DFT results

compound  system  method  remark  +1/0 trap level above the valence band edge of amorphous InGa₃Zn₂O₈ [eV]
missing O atom near the interface of amorphous Al₂O₃ with amorphous InGa₃Zn₂O₈  0.7 angstroms inside the Al₂O₃ (amorphous) from interface 1  TASK  one site in one model; one charge is only metastable; the same calculation in HSE06 missed its lab check  2.75